Simulation summary

Within PBEsol, AgGa5Te8 (P-42m) is found to have a stiffness matrix element C33 of 44.18 GPa, a stiffness matrix element C44 of 19.06 GPa, a Poisson's ratio νH in the Hill approximation of 0.281, a longitudinal wave speed cL in a polycrystal of 3.108 km s⁻¹, a transverse acoustic velocity vT in polycrystalline form of 1.714 km s⁻¹ and a Debye temperature from elastic constants of 182.8 K.
Within PBEsol, Mg2TaPt3 (P4/mmm) is found to have a stiffness matrix element C33 of 214.1 GPa, a stiffness matrix element C44 of 103.9 GPa, a polarization-averaged intraband plasma energy of 6.000 eV, an intraband plasma energy for polarisation parallel to the basal plane of 5.808 eV, a c-axis unscreened plasma energy of 6.365 eV and an orientation-averaged ρλ product of 10.88 10⁻¹⁶ Ω m².
Within PBEsol, ScTaAg8 (P4/m) is found to have a stiffness matrix element C33 of 161.0 GPa, a stiffness matrix element C44 of 76.68 GPa, a Poisson's ratio νH in the Hill approximation of 0.335, a longitudinal wave speed cL in a polycrystal of 4.256 km s⁻¹, a transverse acoustic velocity vT in polycrystalline form of 2.123 km s⁻¹ and a Debye temperature from elastic constants of 276.4 K.
Within PBEsol, Cu2ZnPbS4 (I-42m) is found to have a stiffness matrix element C33 of 91.61 GPa, a stiffness matrix element C44 of 33.99 GPa, a Poisson's ratio νH in the Hill approximation of 0.349, a longitudinal wave speed cL in a polycrystal of 4.410 km s⁻¹, a transverse acoustic velocity vT in polycrystalline form of 2.125 km s⁻¹ and a Debye temperature from elastic constants of 261.3 K.
Ca2PtN2 (I4/mmm) was studied in PBEsol, where its stiffness matrix element C33 equals 274.3 GPa, its stiffness matrix element C44 equals 45.55 GPa, its polarization-averaged intraband plasma energy equals 3.029 eV, its intraband plasma energy for polarisation parallel to the basal plane equals 2.235 eV, its c-axis unscreened plasma energy equals 4.187 eV and its orientation-averaged ρλ product equals 16.24 10⁻¹⁶ Ω m².
Within PBEsol, BaSr2InO (P4/mmm) is found to have a stiffness matrix element C33 of 73.50 GPa, a stiffness matrix element C44 of 28.02 GPa, a polarization-averaged intraband plasma energy of 2.881 eV, an intraband plasma energy for polarisation parallel to the basal plane of 3.043 eV, a c-axis unscreened plasma energy of 2.525 eV and an orientation-averaged ρλ product of 21.54 10⁻¹⁶ Ω m².
CaSc2HfO6 (R-3) was studied in PBEsol, where its stiffness matrix element C33 equals 128.8 GPa, its stiffness matrix element C44 equals 36.99 GPa, its Poisson's ratio νH in the Hill approximation equals 0.259, its longitudinal wave speed cL in a polycrystal equals 6.298 km s⁻¹, its transverse acoustic velocity vT in polycrystalline form equals 3.594 km s⁻¹ and its Debye temperature from elastic constants equals 495.9 K.
WMoSi4C6 (P3m1) was studied in PBEsol, where its stiffness matrix element C33 equals 482.8 GPa, its stiffness matrix element C44 equals 95.16 GPa, its Poisson's ratio νH in the Hill approximation equals 0.260, its longitudinal wave speed cL in a polycrystal equals 8.336 km s⁻¹, its transverse acoustic velocity vT in polycrystalline form equals 4.748 km s⁻¹ and its Debye temperature from elastic constants equals 704.3 K.
Within r2SCAN, Y5In (P4/mmm) is found to have a stiffness matrix element C33 of 54.22 GPa, a stiffness matrix element C44 of 37.61 GPa, a Poisson's ratio νH in the Hill approximation of 0.287, a longitudinal wave speed cL in a polycrystal of 3.819 km s⁻¹, a transverse acoustic velocity vT in polycrystalline form of 2.087 km s⁻¹ and a Debye temperature from elastic constants of 220.0 K.
AgV4GaC2 (P-6m2) was studied in PBEsol, where its stiffness matrix element C33 equals 315.1 GPa, its stiffness matrix element C44 equals 81.37 GPa, its Poisson's ratio νH in the Hill approximation equals 0.262, its longitudinal wave speed cL in a polycrystal equals 6.747 km s⁻¹, its transverse acoustic velocity vT in polycrystalline form equals 3.831 km s⁻¹ and its Debye temperature from elastic constants equals 555.6 K.
Within PBEsol, LuInOSe2 (P4/nmm) is found to have a stiffness matrix element C33 of 110.8 GPa, a stiffness matrix element C44 of 20.47 GPa, a Poisson's ratio νH in the Hill approximation of 0.324, a longitudinal wave speed cL in a polycrystal of 4.021 km s⁻¹, a transverse acoustic velocity vT in polycrystalline form of 2.050 km s⁻¹ and a Debye temperature from elastic constants of 251.1 K.
SrMg5 (P6/mmm) was studied in HSE06, where its stiffness matrix element C33 equals 66.52 GPa, its stiffness matrix element C44 equals 23.95 GPa, its Poisson's ratio νH in the Hill approximation equals 0.249, its longitudinal wave speed cL in a polycrystal equals 5.109 km s⁻¹, its transverse acoustic velocity vT in polycrystalline form equals 2.953 km s⁻¹ and its Debye temperature from elastic constants equals 321.1 K.